First-principles data

Formula  Space group  Case  Theory  Remark  Result  observed
hexagonal GaAuZr  P63mc  -  PBEsol  -  average volume per atom 18 Å³ per atom  -
tetragonal Au5SiP  P4/mmm  -  r²SCAN+rVV10  -  average volume per atom 17 Å³ per atom  -
rhombohedral AlGa4N2As3  R3m  (0001) plane strained biaxially by -0.5%  PBEsol  without LO-TO splitting  top zone-centre optical mode 676 1/cm  -
HfSiP2  Pm  -  PET-OMAD-S (machine-learned potential)  -  polycrystalline shear modulus in the Voigt-Reuss-Hill approximation 79.70 GPa; E_Hill 196.9 GPa; ν_VRH 0.235; polycrystalline longitudinal sound velocity 5.773 km/s; speed of sound (shear waves, polycrystal) 3.397 km/s; Debye temperature from elastic wave velocities 443.5 K  -
tetragonal ZnAu2Pd2  I4/mmm  -  r2SCAN  -  electron-phonon resistivity at 300 K 3 μΩ·cm  -
trigonal Pd9V2Ta  P-3m1  -  SevenNet-0 (machine-learned potential)  -  E_f -0.3 eV per atom  -
Hf3TiCN2  I4mm  -  HSEsol  -  average volume per atom 13 Å³ per atom  -
CaMg2Te3  Immm  -  PBEsol  -  compression modulus 46 GPa  -
MgSe2  R-3m  -  r2SCAN  without LO-TO splitting  top zone-centre optical mode 285 1/cm  -
C11b AlCr2  I4/mmm  (110) plane strained biaxially by -0.8%  MACE-MPA-0 (machine-learned potential)  -  energy relative to the unstrained structure 1.646 meV/atom; mean in-plane stress σ_∥ (positive = tensile) -2.595 GPa  -
orthorhombic Al3GaAsSb3  Amm2  at a pressure of 4 GPa  r2SCAN  -  lowest zone-center optical phonon frequency (negative if imaginary) 45.03 1/cm  -
trigonal Zn2Cu2CaBa  P-3m1  -  LDA  -  electronic density of states near the Fermi level (within about 0.2 eV) 0.609 states/eV per atom  -
Ca2AuPd  P4/mmm  -  BLYP  -  lowest zone-center optical phonon frequency (negative if imaginary) 44.55 1/cm  -
Si  Ia-3  +3% uniaxial strain along [001]  GFN1-xTB (tight binding)  without LO-TO splitting  top zone-centre optical mode 374 1/cm  unstrained Si (diamond, Fd-3m): highest zone-centre phonon 520.2 cm⁻¹ (single crystal, 298 K, Raman scattering)
rhombohedral BiLi2RbBr6  R-3  -  r2SCAN  -  ⟨ε_∞⟩ 3.079; n_avg (long-wavelength limit, mean over directions) 1.755; refractive index difference n_e − n_o -0.212  -
MgIn2O4  R3m  -  PBEsol  -  average volume per atom 13 Å³ per atom  -
orthorhombic LiLaPbSeTe2  Cmcm  -  r2SCAN  -  average electron effective mass 0.53 m_0  -
monoclinic VMoC  P21/m  -  r²SCAN+SOC  -  electronic density of states near the Fermi level (within about 0.2 eV) 0.491 states/eV per atom  -
NiAs-type SnAu  -  +1% [11-20] uniaxial strain  HSE12s  -  electronic density of states near the Fermi level (within about 0.2 eV) 0.308 states/eV per atom; average band velocity magnitude at E_F 12.59 10⁵ m/s  -
tetragonal In2Ir  I4/mcm  -  optB88-vdW  -  average volume per atom 21 Å³ per atom  -
monoclinic Au3AgNb  Cm  -  r²SCAN+SOC  -  electronic density of states near the Fermi level (within about 0.4 eV) 0.694 states/eV per atom; ΔH_mix relative to NbAu4 (I4/m) and NbAg4 (I4/m) -43.67 meV/atom  -
LiCu3TiTe4  P-43m  +4.5% biaxial strain in the (111) plane, other dimensions held  HSE06  -  calculated E_g (direct) 2.073 eV; energy relative to the unstrained structure 23.82 meV/atom; mean in-plane stress σ_∥ (positive = tensile) 3.001 GPa  -
monoclinic SnPbZnMgS4  P2/m  +2.4% [010] uniaxial strain  r²SCAN+rVV10  -  energy relative to the unstrained structure 2.462 meV/atom; longitudinal stress in uniaxial tension (+) or compression (−) 1.547 GPa  -
VTaNbC3  P4mm  -  PET-OMat-S (machine-learned potential)  -  polycrystalline shear modulus in the Voigt-Reuss-Hill approximation 173.3 GPa; E_Hill 434.5 GPa; elastic stiffness coefficient c11 525.8 GPa; elastic stiffness coefficient c12 223.0 GPa; elastic stiffness coefficient c13 142.4 GPa; elastic stiffness coefficient c33 576.7 GPa  -
InGa3Al2As6  P3m1  -  OFR2  -  average volume per atom 23 Å³ per atom  -
orthorhombic BiSbO3  Pna21  -  DD-r²SCANH  -  calculated band-gap energy 4.1 eV  -
tetragonal lithium aluminum oxide  I-42d  -  r2SCAN  -  crystal density 2.720 g/cc; average nearest-neighbour interatomic distance 1.822 Å; lattice constant a 4.398 Å; c 8.323 Å; average of the 4 shortest interatomic distances from the O site 1.877 Å  LiAlO2 (phase not stated): density 2.55 g/cm³
Zn2SeSF2  P1  -  PBEsol  -  maximum phonon frequency at Γ (simulation cell) 502.2 1/cm; ΔH_mix relative to ZnSeF (C2) and ZnSF (C2) 3.779 meV/atom  -
Ga3AlSbP3  Pm  -  r²SCAN+rVV10  -  m_h* (harmonic average over directions) 0.217 m_0  -
hexagonal Cu4Ti3Si2  P-62m  -  r2SCAN  -  E_f -0.4 eV per atom  -
trigonal Ti2HfS6  P-31m  ε_biax = -1.5% in the (0001) plane, all other strains zero  HSE06+D3(BJ)  -  calculated band-gap energy 0.6 eV  -
MgGeN2  P3m1  -  PET-MAD-S 1.6 (machine-learned potential)  -  E_f -0.5 eV per atom  -